Computed values

Calculations on a sheet of CuSn3O4 [I4mm] (1 layer) with rev-vdW-DF2 yield a magnetic moment of 0.06 μB/atom.
Calculations on the (010) surface of WMo [Cmmm] (8.9 Å film) with AM05 yield a density of states within about 0.2 eV of the Fermi level of 0.838 states/eV per atom.
With DFT (PBEsol), we obtain for RuPt2RhNi2 [C2] a density of states within about 0.4 eV of the Fermi level of 1.553 states/eV per atom, a spin polarisation near the Fermi level of -5.16 %, a largest spin moment on one atom of 0.306 μB and an energy of mixing from RuRh3Ni2 and RuPt3Ni2 in the C2/m structure of -10.67 meV/atom.
Calculations on the (11-20) surface of CdZnSSe [P3m1] (8.2 Å film) with DFT (PBE) yield an ionization potential of 5.99 eV.
With DFT (PBEsol), we obtain for InAl5As6 [P-3m1] a density of states within about 0.4 eV of the Fermi level of 0.262 states/eV per atom.
Calculations on NbMoS3Se [P3m1] with PBE+D3(BJ) (remark: doubtful) yield a density of states within about 0.4 eV of the Fermi level of 0.388 states/eV per atom.
Calculations on the (001) surface of rutile GeO2 [P42/mnm] (5.8 Å film) with revTPSS yield an electron affinity of 5.54 eV.
With DFT (PBE), we obtain for the corundum-type In2O3 (0001) surface (t_film = 7.4 Å) a surface energy of 0.98 J/m2.
Calculations on substitutional B on the C site (B_C) (site 1 of 2) in Zr5Al2C3 [No. 166] (site fraction 1/9) with DFT-LDA (remark: doubtful: it includes the strain energy of another functional's geometry) yield a substitution energy of 1.29 eV.
With MS2, we obtain for Cd3Hg3S3Te2Se [No. 157] (remark: doubtful: it includes the strain energy of another functional's geometry) an energy of mixing from CdHgSTe and CdHgSSe in the P3m1 structure of -0.497 meV/atom.
Calculations on PbGeC2 [No. 115] with DFT (PBEsol) yield a lattice constant a of 3.444 Å and a lattice constant c of 4.963 Å.
With DFT (PBEsol), we obtain for a neutral Si-on-Ir antisite (site 2 of 2) in ZrTaIr2Si2 [Pmn21] (24-atom cell) a mean outward shift of the defect site's first shell of neighbours of 0.074 Å and a largest shift of a host atom of 0.113 Å.
Calculations on Mn3Ir [P63/mmc] with DFT (PBEsol) yield a volume of 11.3 Å³/atom.
With DFT (PBE), we obtain for a neutral Zn vacancy (site 2 of 5) in MgZn5Te6 [P1] (24-atom cell) (remark: doubtful: the moment doesn't fit the electron count, so bands are partly filled on this k-mesh) a computed widest gap near the Fermi level of 1.210 eV and a computed gap between filled and empty levels of 0.000 eV.
Calculations on ordered Ti0.25Zr0.75S0.25Se1.75 [No. 156] with PBE+D3(BJ) yield a density of states within about 0.4 eV of the Fermi level of 0.201 states/eV per atom.
Calculations on the CoCu (11-20) surface [No. 166] (t_film = 5.0 Å) with PBE+rVV10L (remark: doubtful: it includes the strain energy of another functional's geometry) yield a surface energy of 2.27 J/m2.